Computed values

Within r²SCAN + SOC + Boltzmann transport with a constant relaxation time, 211 MAX phase Ta2AlC (r2SCAN-relaxed structure) (remark: the same calculation in r2SCAN missed its lab check on Hall coefficients for a constant mean free path; so anisotropic that a polycrystal's value can lie far from the mean) is found to have an ordinary weak-field Hall coefficient at 295 K (negative if electron-like) (field along a) of -4.05 ×10⁻¹⁰ m³/C, an ordinary weak-field Hall coefficient at 295 K (negative if electron-like) (field along c) of -0.263 ×10⁻¹⁰ m³/C and an ordinary weak-field Hall coefficient at 295 K (negative if electron-like) (averaged over directions) of -2.79 ×10⁻¹⁰ m³/C. Within r²SCAN + Boltzmann transport with a constant mean free path, B2 AuCd in Pm-3m (r2SCAN structure) (remark: this method missed its lab check; the lattice has imaginary phonons at 295 K in one or more functionals; the mean Hall coefficient's sign depends on the scattering that is assumed) is found to have an ordinary weak-field Hall coefficient at 295 K (negative if electron-like) of 0.412 ×10⁻¹⁰ m³/C. Within r²SCAN + Boltzmann transport with a constant mean free path, BaMg2 in P63/mmc (r2SCAN structure) (remark: this method missed its lab check; so anisotropic that a polycrystal's value can lie far from the mean) is found to have an ordinary weak-field Hall coefficient at 295 K (negative if electron-like) (field along a) of 6.14 ×10⁻¹⁰ m³/C, an ordinary weak-field Hall coefficient at 295 K (negative if electron-like) (field along c) of 7.53 ×10⁻¹⁰ m³/C and an ordinary weak-field Hall coefficient at 295 K (negative if electron-like) (averaged over directions) of 6.60 ×10⁻¹⁰ m³/C. trigonal Li13Sn5 in No. 164 (r2SCAN-relaxed structure) was studied in HSE06 + Boltzmann transport with a constant relaxation time (remark: the same calculation in r2SCAN missed its lab check on Hall coefficients for a constant mean free path; so anisotropic that a polycrystal's value can lie far from the mean), where its ordinary weak-field Hall coefficient at 295 K (negative if electron-like) (field along a) equals 4.06 ×10⁻¹⁰ m³/C, its ordinary weak-field Hall coefficient at 295 K (negative if electron-like) (field along c) equals 2.66 ×10⁻¹⁰ m³/C and its ordinary weak-field Hall coefficient at 295 K (negative if electron-like) (averaged over directions) equals 3.60 ×10⁻¹⁰ m³/C. pyrochlore Bi2Ir2O7 (r2SCAN-relaxed structure) was studied in HSE06 + Boltzmann transport with a constant relaxation time (remark: the same calculation in r2SCAN missed its lab check on Hall coefficients for a constant mean free path), where its ordinary weak-field Hall coefficient at 295 K (negative if electron-like) equals 3.11 ×10⁻¹⁰ m³/C. Within PBEsol + Boltzmann transport with a constant relaxation time, tetragonal LaRuSi3 in No. 107 (r2SCAN-relaxed structure) (remark: the same calculation in r2SCAN missed its lab check on Hall coefficients for a constant mean free path) is found to have an ordinary weak-field Hall coefficient at 295 K (negative if electron-like) (field along a) of 1.08 ×10⁻¹⁰ m³/C, an ordinary weak-field Hall coefficient at 295 K (negative if electron-like) (field along c) of 1.91 ×10⁻¹⁰ m³/C and an ordinary weak-field Hall coefficient at 295 K (negative if electron-like) (averaged over directions) of 1.35 ×10⁻¹⁰ m³/C. orthorhombic Y3Ru in No. 62 (structure optimized with r2SCAN, axes chosen so that b > a > c) was studied in PBEsol + Boltzmann transport with a constant relaxation time (remark: the same calculation in r2SCAN missed its lab check on Hall coefficients for a constant mean free path), where its ordinary weak-field Hall coefficient at 295 K (negative if electron-like) (field along a) equals -7.74 ×10⁻¹⁰ m³/C, its ordinary weak-field Hall coefficient at 295 K (negative if electron-like) (field along b) equals -6.24 ×10⁻¹⁰ m³/C, its ordinary weak-field Hall coefficient at 295 K (negative if electron-like) (field along c) equals 1.28 ×10⁻¹⁰ m³/C and its ordinary weak-field Hall coefficient at 295 K (negative if electron-like) (averaged over directions) equals -4.23 ×10⁻¹⁰ m³/C. Within r²SCAN + Boltzmann transport with a constant mean free path, rhombohedral SnMo6Se8 in No. 148 (r2SCAN-relaxed structure) (remark: this method missed its lab check; the mean Hall coefficient's sign depends on the scattering that is assumed; the bands' parts of the mean Hall coefficient nearly cancel, so unequal scattering could change even its sign) is found to have an ordinary weak-field Hall coefficient at 295 K (negative if electron-like) (field along a) of 6.45 ×10⁻¹⁰ m³/C, an ordinary weak-field Hall coefficient at 295 K (negative if electron-like) (field along c) of -2.01 ×10⁻¹⁰ m³/C and an ordinary weak-field Hall coefficient at 295 K (negative if electron-like) (averaged over directions) of 3.63 ×10⁻¹⁰ m³/C. cubic Ca4Rh3H12 in No. 229 (r2SCAN-relaxed structure) was studied in LAK + Boltzmann transport with a constant mean free path (remark: the same calculation in r2SCAN missed its lab check; the mean Hall coefficient's sign depends on the scattering that is assumed), where its ordinary weak-field Hall coefficient at 295 K (negative if electron-like) equals -0.894 ×10⁻¹⁰ m³/C. Within LAK + Boltzmann transport with a constant mean free path, Rb4Au7Sn2 in R-3m (r2SCAN structure) (remark: the same calculation in r2SCAN missed its lab check) is found to have an ordinary weak-field Hall coefficient at 295 K (negative if electron-like) (field along a) of -5.55 ×10⁻¹⁰ m³/C, an ordinary weak-field Hall coefficient at 295 K (negative if electron-like) (field along c) of -29.7 ×10⁻¹⁰ m³/C and an ordinary weak-field Hall coefficient at 295 K (negative if electron-like) (averaged over directions) of -13.6 ×10⁻¹⁰ m³/C. Within LAK + Boltzmann transport with a constant mean free path, thiospinel CuIr2S4 in Fd-3m (r2SCAN structure) (remark: the same calculation in r2SCAN missed its lab check; the mean Hall coefficient's sign depends on the scattering that is assumed) is found to have an ordinary weak-field Hall coefficient at 295 K (negative if electron-like) of 3.28 ×10⁻¹⁰ m³/C. Within PBEsol + Boltzmann transport with a constant mean free path, ThCr2Si2-type LaIr2Si2 (r2SCAN-relaxed structure) (remark: the same calculation in r2SCAN missed its lab check; so anisotropic that a polycrystal's value can lie far from the mean) is found to have an ordinary weak-field Hall coefficient at 295 K (negative if electron-like) (field along a) of 3.66 ×10⁻¹⁰ m³/C, an ordinary weak-field Hall coefficient at 295 K (negative if electron-like) (field along c) of -0.435 ×10⁻¹⁰ m³/C and an ordinary weak-field Hall coefficient at 295 K (negative if electron-like) (averaged over directions) of 2.29 ×10⁻¹⁰ m³/C. tetragonal Nb4N5 in No. 87 (r2SCAN-relaxed structure) was studied in HSE06 + Boltzmann transport with a constant mean free path (remark: the same calculation in r2SCAN missed its lab check; so anisotropic that a polycrystal's value can lie far from the mean), where its ordinary weak-field Hall coefficient at 295 K (negative if electron-like) (field along a) equals -2.49 ×10⁻¹⁰ m³/C, its ordinary weak-field Hall coefficient at 295 K (negative if electron-like) (field along c) equals -15.2 ×10⁻¹⁰ m³/C and its ordinary weak-field Hall coefficient at 295 K (negative if electron-like) (averaged over directions) equals -6.73 ×10⁻¹⁰ m³/C. Within r²SCAN + SOC + Boltzmann transport with a constant relaxation time, C15 CaPd2 in Fd-3m (r2SCAN structure) (remark: the same calculation in r2SCAN missed its lab check on Hall coefficients for a constant mean free path) is found to have an ordinary weak-field Hall coefficient at 295 K (negative if electron-like) of -0.414 ×10⁻¹⁰ m³/C. Within r²SCAN + Boltzmann transport with a constant mean free path, tetragonal HgCd2 in No. 139 (r2SCAN-relaxed structure) (remark: this method missed its lab check; the mean Hall coefficient's sign depends on the scattering that is assumed; the bands' parts of the mean Hall coefficient nearly cancel, so unequal scattering could change even its sign) is found to have an ordinary weak-field Hall coefficient at 295 K (negative if electron-like) (field along a) of 0.816 ×10⁻¹⁰ m³/C, an ordinary weak-field Hall coefficient at 295 K (negative if electron-like) (field along c) of -0.183 ×10⁻¹⁰ m³/C and an ordinary weak-field Hall coefficient at 295 K (negative if electron-like) (averaged over directions) of 0.483 ×10⁻¹⁰ m³/C. Within PBEsol + Boltzmann transport with a constant mean free path, tetragonal LaRu2Ge2 in No. 139 (r2SCAN-relaxed structure) (remark: the same calculation in r2SCAN missed its lab check; so anisotropic that a polycrystal's value can lie far from the mean) is found to have an ordinary weak-field Hall coefficient at 295 K (negative if electron-like) (field along a) of 2.24 ×10⁻¹⁰ m³/C, an ordinary weak-field Hall coefficient at 295 K (negative if electron-like) (field along c) of 3.66 ×10⁻¹⁰ m³/C and an ordinary weak-field Hall coefficient at 295 K (negative if electron-like) (averaged over directions) of 2.71 ×10⁻¹⁰ m³/C. B20 AuBe (r2SCAN-relaxed structure) was studied in HSE06 + Boltzmann transport with a constant mean free path (remark: the same calculation in r2SCAN missed its lab check; the mean Hall coefficient's sign depends on the scattering that is assumed), where its ordinary weak-field Hall coefficient at 295 K (negative if electron-like) equals 5.01 ×10⁻¹⁰ m³/C. orthorhombic BaSi in No. 63 (structure optimized with r2SCAN, axes chosen so that b > a > c) was studied in r²SCAN + Boltzmann transport with a constant mean free path (remark: this method missed its lab check; the mean Hall coefficient's sign depends on the scattering that is assumed; the bands' parts of the mean Hall coefficient nearly cancel, so unequal scattering could change even its sign; so anisotropic that a polycrystal's value can lie far from the mean), where its ordinary weak-field Hall coefficient at 295 K (negative if electron-like) (field along a) equals -38.3 ×10⁻¹⁰ m³/C, its ordinary weak-field Hall coefficient at 295 K (negative if electron-like) (field along b) equals 45.8 ×10⁻¹⁰ m³/C, its ordinary weak-field Hall coefficient at 295 K (negative if electron-like) (field along c) equals -48.9 ×10⁻¹⁰ m³/C and its ordinary weak-field Hall coefficient at 295 K (negative if electron-like) (averaged over directions) equals -13.8 ×10⁻¹⁰ m³/C. Within HSE06 + Boltzmann transport with a constant mean free path, tetragonal KNb4O6 in No. 123 (r2SCAN-relaxed structure) (remark: the same calculation in r2SCAN missed its lab check) is found to have an ordinary weak-field Hall coefficient at 295 K (negative if electron-like) (field along a) of 0.859 ×10⁻¹⁰ m³/C, an ordinary weak-field Hall coefficient at 295 K (negative if electron-like) (field along c) of 6.20 ×10⁻¹⁰ m³/C and an ordinary weak-field Hall coefficient at 295 K (negative if electron-like) (averaged over directions) of 2.64 ×10⁻¹⁰ m³/C. CdI2-type TiTe2 (r2SCAN-relaxed structure) was studied in r²SCAN + Boltzmann transport with a constant relaxation time (remark: this method missed its lab check on Hall coefficients for a constant mean free path; without dispersion, so weakly bound layers or chains may lie too far apart; the lattice has imaginary phonons at 295 K in one or more functionals; the mean Hall coefficient's sign depends on the scattering that is assumed; so anisotropic that a polycrystal's value can lie far from the mean), where its ordinary weak-field Hall coefficient at 295 K (negative if electron-like) (field along a) equals -22.7 ×10⁻¹⁰ m³/C, its ordinary weak-field Hall coefficient at 295 K (negative if electron-like) (field along c) equals 22.4 ×10⁻¹⁰ m³/C and its ordinary weak-field Hall coefficient at 295 K (negative if electron-like) (averaged over directions) equals -7.69 ×10⁻¹⁰ m³/C. tetragonal PtHg2 in No. 123 (r2SCAN-relaxed structure) was studied in LAK + Boltzmann transport with a constant mean free path (remark: the same calculation in r2SCAN missed its lab check; the lattice has imaginary phonons at 295 K in one or more functionals; the mean Hall coefficient's sign depends on the scattering that is assumed), where its ordinary weak-field Hall coefficient at 295 K (negative if electron-like) (field along a) equals -0.460 ×10⁻¹⁰ m³/C, its ordinary weak-field Hall coefficient at 295 K (negative if electron-like) (field along c) equals 0.463 ×10⁻¹⁰ m³/C and its ordinary weak-field Hall coefficient at 295 K (negative if electron-like) (averaged over directions) equals -0.152 ×10⁻¹⁰ m³/C. Th3P4-type La3Te4 (r2SCAN-relaxed structure) was studied in r²SCAN + Boltzmann transport with a constant relaxation time (remark: this method missed its lab check on Hall coefficients for a constant mean free path; without dispersion, so weakly bound layers or chains may lie too far apart), where its ordinary weak-field Hall coefficient at 295 K (negative if electron-like) equals -15.9 ×10⁻¹⁰ m³/C. Within LAK + Boltzmann transport with a constant mean free path, trigonal LiYCu2P2 in No. 164 (r2SCAN-relaxed structure) (remark: the same calculation in r2SCAN missed its lab check) is found to have an ordinary weak-field Hall coefficient at 295 K (negative if electron-like) (field along a) of -47.8 ×10⁻¹⁰ m³/C, an ordinary weak-field Hall coefficient at 295 K (negative if electron-like) (field along c) of 31.5 ×10⁻¹⁰ m³/C and an ordinary weak-field Hall coefficient at 295 K (negative if electron-like) (averaged over directions) of -21.4 ×10⁻¹⁰ m³/C. rhombohedral Ni3C (r2SCAN-relaxed structure) was studied in PBEsol + Boltzmann transport with a constant mean free path (remark: the same calculation in r2SCAN missed its lab check), where its ordinary weak-field Hall coefficient at 295 K (negative if electron-like) (field along a) equals -1.39 ×10⁻¹⁰ m³/C, its ordinary weak-field Hall coefficient at 295 K (negative if electron-like) (field along c) equals 1.36 ×10⁻¹⁰ m³/C and its ordinary weak-field Hall coefficient at 295 K (negative if electron-like) (averaged over directions) equals -0.470 ×10⁻¹⁰ m³/C.